{"compound": "TaV2C2", "space_group": "Immm", "method": "HSE06", "B0 [GPa]": 257}
{"compound": "Cu2SnSiP4", "space_group": "I-4", "method": "PBEsol", "B0 [GPa]": 92}
{"compound": "NbRuN", "space_group": "P4/nmm", "method": "MACE-MPA-0 (machine-learned potential)", "B0 [GPa]": 281}
{"compound": "V12Cr2SiGe", "space_group": "Fm-3", "method": "PET-OMat-S (machine-learned potential)", "B0 [GPa]": 194}
{"compound": "ZrTa3Sn2", "space_group": "Fmm2", "method": "PET-OMAD-S (machine-learned potential)", "B0 [GPa]": 149}
{"compound": "CaPtN", "space_group": "P42/mmc", "method": "SevenNet-l3i5 (machine-learned potential)", "B0 [GPa]": 94}
{"compound": "LiZrPdAl", "space_group": "P-43m", "method": "PET-OMat-S (machine-learned potential)", "B0 [GPa]": 94}
{"compound": "Ag2PdAl3", "space_group": "P3m1", "method": "MACE-MPA-0 (machine-learned potential)", "B0 [GPa]": 78}
{"compound": "Li2PtH6 (lithium hexahydridoplatinate(IV))", "space_group": "Fm-3m", "method": "PBEsol", "B0 [GPa]": 35}
{"compound": "Ti3Fe4Sn", "space_group": "P4/mmm", "method": "SevenNet-l3i5 (machine-learned potential)", "B0 [GPa]": 205}
{"compound": "TiNi6Bi", "space_group": "P4/mmm", "method": "MACE-MPA-0 (machine-learned potential)", "B0 [GPa]": 159}
{"compound": "Ti5Co", "space_group": "Cmmm", "method": "r2SCAN", "B0 [GPa]": 132}